First-principles data

amorphous In-Ga-Zn oxide (In:Ga:Zn = 1:3:6), O atom (bonded to 1 In and 2 Ga; 3.27 Å from the defect) at an O vacancy (charge 0; the missing O was bonded to 1 Ga and 3 Zn; nearest metals Zn at 1.7 Å, Zn at 1.7 Å, Zn at 1.9 Å, Ga at 2.1 Å and Ga at 3.3 Å) by r2SCAN (remark: such values missed their lab check; a learned potential made the glass) => nuclear quadrupole coupling constant C_Q of ¹⁷O 4.31 MHz, electric field gradient asymmetry parameter 0.74
single Ag adatom on the Rh(100) surface by RPBE (remark: the same calculation in r2SCAN+rVV10 missed its lab check on barriers) => surface migration energy by the hopping mechanism, easiest direction 0.361 eV
single Sb adatom on the Au(100) surface by r²SCAN+rVV10 (remark: not checked against measurements) => adatom binding energy relative to the free atom (negative = bound) -3.818 eV
monoclinic InGaZnO4 (IGZO) (P2/m), complex of a substitutional lithium impurity at the zinc site and a fluorine interstitial, cation-ordered cell, M = 2 μB at charge 0, M = 1 μB at charge -1 by r2SCAN (remark: the same atoms are lower as another defect; other motions may carry the capture; the carrier moves to other atoms on the way, and a lower barrier may exist; from an extrapolated curve; such barriers missed their lab check, and real ones can be far lower) => Marcus electron-capture barrier, q = 0 0.32 eV
gas-phase ligand exchange Cu(dmap)2 + Al(CH3)2Cl → Cu(dmap)Cl + Al(dmap)(CH3)2, dmap: 1-dimethylamino-2-propoxide by ωB97X-D3(BJ) => 298 K reaction entropy at 1 bar 6.8 J/(mol K), zero-point energy correction to the reaction enthalpy 4.1 kJ/mol
second transition state in the aqueous cleavage of the Si-H bond of Si(OSiH3)3-H (a cluster model of silicon's native oxide) by water (helped by ethylenediamine), 3 further explicit waters, etchant at 1 mol/L, associative path; at this point: Si-H breaks and 2 H transfers by B3LYP-D4/C-PCM => imaginary frequency magnitude 1088 cm-1
adsorbate-free cubic-phase TaN(100) with structural distortion, O atom (bonded to 2 Ta of the surface) of adsorbed atomic O, surface coverage 0.65 nm⁻² by r²SCAN ΔSCF on r²SCAN+rVV10 geometries (remark: its lab check passed, but had no case like this; the thin slab distorts; the surface is metastable, as it has a lower form; a lower magnetic state wasn't used; the slab is probably too thin, so it may be 0.4 eV off; a bond of the surface opens) => O 1s BE (vs. EF, one-point calibration to experiment) 530.43 eV
m-Hf0.5Zr0.5O2 (011) slab in vacuum (P21/c, 8 cation layers), 3 HF adsorbed on each side of the slab per 38 Å² cell, alternating Hf and Zr cation planes by r²SCAN on r²SCAN+rVV10 geometries (remark: not checked against measurements; sensitive to the arrangement of H) => absolute difference in E_vac between the top and bottom surfaces 0.06 eV
the aqueous cleavage of the Si-O bond of Si(OH)F2-OSiH3 (a cluster model of SiO2) by H3PO4, 6 further explicit waters, etchant at 1 mol/L, associative path by B3LYP-D4/C-PCM (remark: this method missed its lab check) => Gibbs free energy increase at 25 °C between the two points that define the ωB97M-V barrier 44.2 kJ/mol
Ga-Zn-O in the amorphous phase (Ga:Zn at. ratio 5:1), Ga atom (bonded to 4 O; 3.31 Å from the defect) at interstitial H (charge -1; as H on metal; nearest metals Ga at 1.5 Å, Zn at 2.0 Å, Ga at 3.0 Å, Ga at 3.3 Å and Ga at 3.3 Å) by LAK on r²SCAN geometries (remark: such values missed their lab check; a learned potential made the glass; usually not the lowest form at this charge; includes a lasting rearrangement of the glass) => ⁷¹Ga quadrupole coupling constant (C_Q) -16.8 MHz
Hf0.5Zr0.5O2:(Al,F) in the polar Pca2₁ phase, 6.25% cation-site Al and 3.12% anion-site F, zero stress, one Hf15Zr15Al2O62F2 SQS supercell, coherent switching, oxygen moving across the cation planes, Pbcm pathway by r2SCAN (remark: the same calculation in r2SCAN+rVV10 missed its lab check; real films switch at far lower fields) => homogeneous-switching coercive field from the path's steepest slope, forward 15.6 MV/cm, ideal coercive field from the steepest point of the switching energy profile, backward 15.6 MV/cm
reaction Me-amd* → CH3NC(CH3)NCH2* + H* on Ru(10-15) precovered with 17.7 Si per nm², 1.35 nm² cell, Me-amd: N,N'-dimethylacetamidinate by rev-vdW-DF2 (remark: this method missed its lab check on clean surfaces' barriers; the surface itself rearranges; the layer is metastable; a lower path, on which other bonds change too, may exist) => ΔETS relative to the clean surface (gas-phase reference for both) 1.36 eV